Computed values

We ran ωB97M-V//ωB97X-D3(BJ) on gaseous W(CO)4(thf) (name: tetracarbonyl(tetrahydrofuran)tungsten) (remark: not checked against measurements) and found that its ionisation energy (vertical) is 7.05 eV, its vertical electron affinity is 0.67 eV, its adiabatic electron affinity EA_ad is 0.99 eV and its vertical detachment energy of the anion is 1.49 eV.